Computed values

crystal; space group; method; result
Ag2 Pd9 Sn1; P4/mmm, no. 123; r2SCAN meta-GGA; "average Bader charge of Pd -0.14 e; average Bader charge of Ag 0.16 e; average Bader charge of Sn 0.93 e"
NiRh2Sn4; C2/m; r2SCAN meta-GGA; "average Bader charge of Ni -0.34 e; average Bader charge of Rh -0.77 e; average Bader charge of Sn 0.47 e"
Mg3Ag4; I4/mmm; r2SCAN meta-GGA; "average Bader charge of Mg 1.56 e; average Bader charge of Ag -1.17 e"
CaNiRuB2; I-4m2; r2SCAN meta-GGA; "average Bader charge of Ca 1.44 e; average Bader charge of Ni -0.10 e; average Bader charge of Ru -0.47 e; average Bader charge of B -0.43 e"
Bi2 Ga2 Zn1; P4/mbm, no. 127; r2SCAN meta-GGA; "average Bader charge of Zn -0.04 e; average Bader charge of Ga 0.03 e; average Bader charge of Bi -0.02 e"
K6MoP4; P63mc; r2SCAN+rVV10; "average Bader charge of K 0.76 e; average Bader charge of Mo 1.00 e; average Bader charge of P -1.39 e"
Al2 Cu1 Ir2 Ni1 Ti2; P-4m2, no. 115; r2SCAN meta-GGA; "average Bader charge of Ti 1.51 e; average Bader charge of Ni -0.61 e; average Bader charge of Ir -2.85 e; average Bader charge of Cu -0.53 e; average Bader charge of Al 1.92 e"
Al2 Cu1 Y3; P4/mmm, no. 123; r2SCAN meta-GGA; "average Bader charge of Y 1.41 e; average Bader charge of Cu -1.45 e; average Bader charge of Al -1.40 e"
Y2CoRhZn; Imm2; r2SCAN meta-GGA; "average Bader charge of Y 1.55 e; average Bader charge of Co -1.00 e; average Bader charge of Rh -1.66 e; average Bader charge of Zn -0.44 e"
C22H30N12O8Zn; P-1, no. 2; r2SCAN+rVV10; "average Bader charge of Zn 1.39 e; average Bader charge of C 0.59 e; average Bader charge of O -1.25 e; average Bader charge of N -0.93 e; average Bader charge of H 0.23 e"
Ge1 Hf1 Ti1; I4/mmm, no. 139; r2SCAN meta-GGA; "average Bader charge of Hf 1.28 e; average Bader charge of Ti 0.77 e; average Bader charge of Ge -2.05 e"
Ca3Pd4Si4; Immm; r2SCAN meta-GGA; "average Bader charge of Ca 1.44 e; average Bader charge of Pd -1.03 e; average Bader charge of Si -0.04 e"
Cu6 Pd1 Sn1; P-6m2, no. 187; r2SCAN meta-GGA; "average Bader charge of Pd -0.42 e; average Bader charge of Cu 0.02 e; average Bader charge of Sn 0.31 e"
rhombohedral NdAlO3; -; r2SCAN meta-GGA; "average Bader charge of Nd 2.20 e; average Bader charge of Al 2.59 e; average Bader charge of O -1.60 e"
Cs2 H6 K3 Rb1; C2/m, no. 12; r2SCAN+rVV10; "average Bader charge of Cs 0.74 e; average Bader charge of Rb 0.77 e; average Bader charge of K 0.79 e; average Bader charge of H -0.77 e"
Cr1 P1 Se3; P2_1/m, no. 11; r2SCAN+rVV10; "average Bader charge of Cr 1.22 e; average Bader charge of P 0.36 e; average Bader charge of Se -0.53 e"
Au1 Pd4 Sn1; C2/m, no. 12; r2SCAN meta-GGA; "average Bader charge of Pd -0.16 e; average Bader charge of Au -0.28 e; average Bader charge of Sn 0.92 e"
Fe6 Ga1 Si1; P4/mmm, no. 123; r2SCAN meta-GGA; "average Bader charge of Fe 0.04 e; average Bader charge of Ga -0.03 e; average Bader charge of Si -0.23 e"
Ba7 Na3 Pt2; Cmmm, no. 65; r2SCAN meta-GGA; "average Bader charge of Na -0.44 e; average Bader charge of Ba 0.77 e; average Bader charge of Pt -2.05 e"
Rb4AuI2Br; P2/m; r2SCAN+rVV10; "average Bader charge of Rb 0.82 e; average Bader charge of Au -0.80 e; average Bader charge of I -0.81 e; average Bader charge of Br -0.84 e"
Cu2 La1; I4_1/amd, no. 141; r2SCAN meta-GGA; "average Bader charge of La 1.43 e; average Bader charge of Cu -0.72 e"
C12H10Cl2N2O4Pd; P-1, no. 2; r2SCAN+rVV10; "average Bader charge of N -1.26 e; average Bader charge of H 0.24 e; average Bader charge of Pd 0.79 e; average Bader charge of C 0.45 e; average Bader charge of O -1.23 e; average Bader charge of Cl -0.56 e"
KMg2Cl5; Cmcm; r2SCAN meta-GGA; "average Bader charge of K 0.87 e; average Bader charge of Mg 1.75 e; average Bader charge of Cl -0.87 e"
Hf1 Ir2 Mg1; Fm-3m, no. 225; r2SCAN meta-GGA; "average Bader charge of Mg 1.62 e; average Bader charge of Hf 1.82 e; average Bader charge of Ir -1.72 e"